r2SCAN run on SrCuSe2 in Cmcm, orthorhombic, +2.4% equibiaxial strain in (001) finished: lattice constant a = 4.389 Å, cell parameter along the b axis = 20.93 Å, c = 4.740 Å, theoretical density = 4.714 g/cm3, average nearest-neighbor distance ⟨dNN⟩ = 2.596 Å, shortest bond length from Cu to its first coordination sphere = 2.372 Å
DD-RSH-CAM run on MgC2 in P42/mnm, +1.6% biaxial strain in the (001) plane, other dimensions held finished: calculated energy gap = 4.9 eV
PBEsol run on Fe3C2 in Cmcm finished: ΔEf = 0.1 eV atom⁻¹
PBEsol run on Ti6Si2BC in C2/m, monoclinic finished: V/N = 14 Å^3/atom